DFT results

Hf2CrRh in #123 | MACE-MPA-0 (machine-learned potential) | ΔHf: -0.45 eV atom⁻¹
In6Ga4As3P3Sb4 in #21 | r²SCAN | ΔHf: -0.29 eV atom⁻¹
Fe2CoPtB2 in #42 | r²SCAN (remark: doubtful) | ΔHf: -0.15 eV atom⁻¹
Sn3Cu2Ag in #167 | AM05 (remark: doubtful: it includes the strain energy of another functional's geometry) | ΔHf: 0.00 eV atom⁻¹
Pd2Pt8Ag in #12 | r²SCAN | ΔHf: -0.01 eV atom⁻¹
Mg2Hf2Pt4Sb3As in #5 | PBEsol | ΔHf: -0.84 eV atom⁻¹
BaNiRuGe2 in #119 | r²SCAN | ΔHf: -0.52 eV atom⁻¹
Ti5Cu in #65 | optB88-vdW (remark: doubtful: it includes the strain energy of another functional's geometry) | ΔHf: 0.01 eV atom⁻¹
CuBSe2 in #33 | r²SCAN | ΔHf: -0.19 eV atom⁻¹
Ni5Pt3Pd6Al2 in C2 | PBEsol | ΔHf: -0.29 eV atom⁻¹
Ti4Mo5 in #139 | PET-MAD-S 1.6 (machine-learned potential) | ΔHf: -0.12 eV atom⁻¹
SiBiTe3 in #148 | r2SCAN+D3(BJ) | ΔHf: -0.22 eV atom⁻¹
Ge2Bi3SbSe8 in #6 | r2SCAN+rVV10 | ΔHf: -0.31 eV atom⁻¹
CaPd2Sn in #194 | r2SCAN+D3(BJ)-ATM | ΔHf: -0.77 eV atom⁻¹
TaMo3 in #129 | r2SCAN+SOC (remark: doubtful: it includes the strain energy of another functional's geometry) | ΔHf: -0.14 eV atom⁻¹
Al3GaTe10 in #8 | LDA (remark: doubtful: it includes the strain energy of another functional's geometry) | ΔHf: -0.26 eV atom⁻¹